When ZrO$_{2}$ (polar orthorhombic, No. 29) doped with Y and Nb on 6.25% and 6.25% of the cation sites respectively (polar-phase (001) in-plane lattice, ε$_{∥}$ = -2%, this phase in its lowest-energy epitaxial orientation, single quasirandom Zr$_{28}$Y$_{2}$Nb$_{2}$O$_{64}$ supercell) is calculated with r²SCAN+rVV10 (remark: not checked against measurements), the shortest edge of the pseudocubic cell is 4.968 Å, the middle edge of the pseudocubic cell is 5.170 Å and the longest edge of the pseudocubic cell is 5.294 Å.
We ran scalar-relativistic r²SCAN on a single gas-phase pair of neutral O and Hg atoms (lowest-lying state found, unrestricted orbitals) and found that its net number of unpaired spins (1.1 Å apart) is 0.00, its net number of unpaired spins (1.2 Å apart) is 0.00, its net number of unpaired spins (1.3 Å apart) is 0.00, its net number of unpaired spins (1.4 Å apart) is 0.00, its net number of unpaired spins (1.5 Å apart) is 0.00 and its net number of unpaired spins (1.6 Å apart) is 0.00.
We ran r²SCAN ΔSCF on r²SCAN+rVV10 geometries on a B atom (in B2H4; bonded to 2 H and B, and to O and Ir of the surface) of reacted B2H6 (split into B2H4 (on Ir and O) and 2 × H (on Ir)) on (2×2) phase of fcc-site O on Ir(111) at 1/4 ML coverage (adsorbate coverage of 0.98 per nm²) (remark: not checked against measurements; other products may be lower) and found that its core-level B 1s binding-energy shift (relative to B bonded to 4 H and B in gaseous B2H6, after adding the adsorbate-free surface's work function) is -1.23 eV, its initial-state part of the B 1s shift (relative to B bonded to 4 H and B in gaseous B2H6, after adding the adsorbate-free surface's work function) is 2.11 eV and its final-state (screening) part of the B 1s shift (relative to B bonded to 4 H and B in gaseous B2H6, after adding the adsorbate-free surface's work function) is -3.34 eV.
When a 3-atom Mo cluster on clean beta-phase Mo$_{2}$N(001) is calculated with GGA-PBEsol (remark: the same calculation in r2SCAN+rVV10 missed its lab check; reactions weren't searched for, so a lower one may exist), the energy of a form that breaks surface bonds, relative to the lowest intact form is -0.23 eV.
When an O atom (bonded to 4 Al at 1.78 to 1.95 Å; 3.3 Å into the amorphous Al2O3 from the electrode's outer plane) in a stack of amorphous Al$_{2}$O$_{3}$ capacitor with W(110) electrodes and 6.2 excess O atoms per nm² is calculated with PBEsol ΔSCF on r²SCAN geometries (remark: atoms' shifts narrowly missed their lab check; one small model of the interface; the stack has a lower, rebuilt form; the oxide's binding energies are probably too high), the core-level O 1s binding energy (from the Fermi level, calibrated to one measured line) is 532.49 eV.
When a single Hf-for-Ta substitution in the uppermost atomic plane of Ta(110) is calculated with BEEF-vdW on rescaled rev-vdW-DF2 geometries (remark: the same calculation in rev-vdW-DF2 missed its lab check on pure metals), the substitution energy (Hf taken from solid Hf, Ta returned to solid Ta) is -0.23 eV and the segregation energy (from the like site 4.6 Å deep, negative if this site is favored) is -0.63 eV.
When the reaction Mg(N2H4)* + N2H4(g) → Mg(N2H4)2* at a top Mg atom (originally bonded to 5 Cl) on MgCl2(10-14) (1.56 nm² cell) is calculated with rev-vdW-DF2//r²SCAN+rVV10 (remark: not checked against measurements), the reaction energy of the ligand's uptake is -1.45 eV.
When the reaction HfCp(NMe2)3 → C11H22HfN3* + H* (by C-H scission; HfCp(NMe2)3 = (cyclopentadienyl)tris(dimethylamido)hafnium) at a full inhibitor layer of 1,2,4-triazole (bound by triazole → C2H2N3* + ½ H2; 5.4 per nm²), less one molecule per cell, on clean Cu(111) surface (1.48 nm² supercell, gas pressure 10 Pa) is calculated with transition-state theory on r²SCAN+rVV10 (remark: not checked against measurements; assumes that the H is carried off; the inhibitors move aside, over an unknown barrier; with estimated vibrations), the log10 of the net rate per site in s⁻¹, ignoring competing reactions (150 °C) is 4.1, the log10 of the net rate per site in s⁻¹, ignoring competing reactions (250 °C) is 4.1 and the log10 of the net rate per site in s⁻¹, ignoring competing reactions (350 °C) is 3.8.
When an O atom (bonded to 2 In, 1 Ga and 1 Zn; 3.26 Å from the defect) at an O vacancy (charge 0; the missing O was bonded to 1 Ga and 3 Zn; nearest metals Zn at 1.7 Å, Zn at 1.8 Å, Ga at 1.8 Å, Zn at 2.6 Å and In at 3.4 Å) in amorphous InGaZnO$_{4}$ is calculated with r²SCAN (remark: such values missed their lab check; a learned potential made the glass; the sign means little, as η is near 1), the quadrupole coupling C_Q of ¹⁷O is -1.06 MHz and the field-gradient asymmetry η is 0.92.
We ran HSE on C on O's site next to N on O's site in alpha-Al2O3 [R-3c] (charge +1, spin 1, about C1 symmetry, nucleus: Al with 5 O at 1.86 to 1.98 Å and 1 N at 1.96 Å, 2.76 Å from the atom with the most spin) (remark: the ground state is unsure) and found that its quadrupole coupling eQVzz/h of ²⁷Al is 3.32 MHz, its field-gradient asymmetry η is 0.70, its net spin on the atom (in its Voronoi cell) is 0.028 electrons, its net s spin on the atom (in its PAW sphere) is 0.008 electrons, its net p spin on the atom (in its PAW sphere) is 0.011 electrons and its net d spin on the atom (in its PAW sphere) is 0.005 electrons.
When Mn at the Σ3 (111)[1-10] STGB of Mo (bcc) (substitutional solute on the Mo site, 2.91 atoms nm⁻²) is calculated with PBEsol + Landauer transport (remark: the same calculation in r2SCAN missed its lab check on pure metals' clean boundaries; what a magnetic solute adds depends strongly on the functional; the functionals differ on the solute's moment; may not be converged; its magnetic state is unsure), the specific resistance added to the clean boundary's is 0.049 fΩ m², the specific resistance is 0.821 fΩ m², the mean electron reflection probability is 50.7 % and the Landauer conductance per area is 0.6171 ×10¹⁵ S/m².
We ran scalar-relativistic MP2 on a single gas-phase pair of neutral Ni and Sn atoms (classical trajectories on the repulsive branch of the lowest potential curve found, at the stated c.m. energy) (remark: not checked against measurements; far from CCSD(T), as second order isn't enough) and found that its momentum-transfer cross section (at 100 eV) is 4.32 Å² and its momentum-transfer cross section (at 300 eV) is 2.78 Å².